Simulation summary

HSE run on monoclinic HfO2, W–O complex (W_Hf–O_i) (remark: W_Hf–O_i(-2) is lower with its parts further apart) finished: E(−/2−) - E_VBM = 4.42 eV, E_CBM - E(−/2−) = 1.27 eV
HSE run on BiInS3 (space group P21/m), substitutional Sn impurity at the Bi site (Sn_Bi) finished: E(+/−) - E_VBM = 1.18 eV, E_CBM - E(+/−) = 0.79 eV
HSE run on AgCdInS3 (space group Cm), In monovacancy (V_In) (remark: further charges may be stable) finished: E(+/−) - E_VBM = 0.70 eV, E_CBM - E(+/−) = 0.55 eV
r2SCAN with HSE06 band edges run on 4H-AlN (space group P63mc), substitutional P impurity at the N site (P_N), site at 0 0 0.31, multiplicity 2, Wyckoff letter a finished: E(3+/2+) - E_VBM = 0.13 eV, E_CBM - E(3+/2+) = 5.18 eV, E(2+/+) - E_VBM = 0.51 eV, E_CBM - E(2+/+) = 4.79 eV, E(+/0) - E_VBM = 1.18 eV, E_CBM - E(+/0) = 4.13 eV
r2SCAN with HSE06 band edges run on Cu2ScGaO4 (space group P-3m1), substitutional Co impurity at the Sc site (Co_Sc) finished: E(0/−) - E_VBM = 1.65 eV, E_CBM - E(0/−) = 0.87 eV
r2SCAN with HSE06 band edges run on Pr2O2Te (space group I4/mmm), Mg on Pr's site (remark: further charges may be stable; 4f levels left out) finished: E(0/−) - E_VBM = 0.19 eV, E_CBM - E(0/−) = 2.17 eV
DD-RSH-CAM run on La4Zr3O12 (space group P1), substitutional Nb impurity at the Zr site (Nb_Zr), site at 0.72 0.41 0.88, multiplicity 1, Wyckoff letter a finished: E(+/0) - E_VBM = 4.49 eV, E_CBM - E(+/0) = 2.08 eV, E(0/−) - E_VBM = 5.29 eV, E_CBM - E(0/−) = 1.27 eV, E(−/2−) - E_VBM = 5.74 eV, E_CBM - E(−/2−) = 0.83 eV
HSE run on Ba2ZrTiO6 (space group Fm-3m), Nb on Ti's site (remark: further charges may be stable) finished: E(+/0) - E_VBM = 3.78 eV, E_CBM - E(+/0) = 0.09 eV
HSE run on ScInSe2 (space group R3m), substitutional Mg impurity at the Sc site (Mg_Sc) finished: E(0/−) - E_VBM = 0.00 eV, E_CBM - E(0/−) = 0.40 eV
r2SCAN+rVV10 with HSE06 band edges run on YScSe3 (space group C2/m), H interstitial (H_i) finished: E(+/−) - E_VBM = 1.20 eV, E_CBM - E(+/−) = 0.24 eV
r2SCAN+rVV10 with HSE06 band edges run on Cd2GeSiAs4 (space group I-4), Si monovacancy (V_Si) (remark: further charges may be stable) finished: E(0/2−) - E_VBM = 0.89 eV, E_CBM - E(0/2−) = 0.12 eV
r2SCAN with HSE06 band edges run on rhombohedral BaTiO3 (space group R3m), native O interstitial (O_i) (remark: further charges may be stable) finished: E(+/0) - E_VBM = 0.95 eV, E_CBM - E(+/0) = 3.01 eV, E(0/2−) - E_VBM = 2.77 eV, E_CBM - E(0/2−) = 1.20 eV
r2SCAN with HSE06 band edges run on Zn2SnSiAs4 (space group I-4), P on Si's site finished: E(+/0) - E_VBM = 1.12 eV, E_CBM - E(+/0) = 0.25 eV, E(0/−) - E_VBM = 1.36 eV, E_CBM - E(0/−) = 0.01 eV
r2SCAN with HSE06 band edges run on Ag2TeS3 (space group Cc), interstitial S finished: E(−/2−) - E_VBM = 2.19 eV, E_CBM - E(−/2−) = 0.08 eV
HSE run on MgCN2 (space group R-3m), Mg monovacancy (V_Mg) (remark: further charges may be stable) finished: E(−/2−) - E_VBM = 0.93 eV, E_CBM - E(−/2−) = 4.15 eV
r2SCAN with HSE06 band edges run on alpha-Mg2C3, substitutional Si impurity at the C site (Si_C), 4g (0.21, 0.88, 0) finished: E(+/0) - E_VBM = 0.60 eV, E_CBM - E(+/0) = 1.83 eV
HSE run on zinc-blende GaAs (space group F-43m), S–vacancy complex (S_As–V_As) (remark: the host may rearrange around S_As–v_As(0); S_As–v_As(-1) can rearrange into a lower defect; the host may rearrange around S_As–v_As(-1); S_As–v_As can rearrange into a lower defect) finished: E(0/−) - E_VBM = 1.30 eV, E_CBM - E(0/−) = 0.05 eV
HSE run on Ag2GeO3 (space group P212121), substitutional vanadium impurity at the Ge site finished: E(+/0) - E_VBM = 1.23 eV, E_CBM - E(+/0) = 0.09 eV
r2SCAN with HSE06 band edges run on wurtzite ZnSe (space group P63mc), Se-on-Zn antisite (Se_Zn) finished: E(−/2−) - E_VBM = 1.85 eV, E_CBM - E(−/2−) = 0.60 eV
HSE run on PrOBr (space group P4/nmm), Br monovacancy (V_Br) (remark: 4f levels left out) finished: E(+/0) - E_VBM = 4.29 eV, E_CBM - E(+/0) = 1.23 eV, E(0/−) - E_VBM = 4.88 eV, E_CBM - E(0/−) = 0.64 eV
r2SCAN with HSE06 band edges run on La2SnS5 (space group Pbam), interstitial Sn (remark: further charges may be stable) finished: E(2+/+) - E_VBM = 0.57 eV, E_CBM - E(2+/+) = 0.02 eV, E(+/0) - E_VBM = 0.59 eV, E_CBM - E(+/0) = 0.01 eV
HSE run on bixbyite In2O3, Ga–Si complex (Ga_In–Si_In) finished: E(2+/+) - E_VBM = 0.65 eV, E_CBM - E(2+/+) = 1.95 eV
DD-RSH-CAM run on beta-La2WO6 (space group P212121), interstitial H (remark: further charges may be stable) finished: E(+/−) - E_VBM = 4.39 eV, E_CBM - E(+/−) = 1.40 eV
r²SCAN run on zinc-blende AlAs, vacancy–H complex (V_Al–H_i) (remark: v_Al–H_i can rearrange into a lower defect) finished: E(+/0) - E_VBM = -0.04 eV, E(0/−) - E_VBM = 0.53 eV, E(−/2−) - E_VBM = 0.85 eV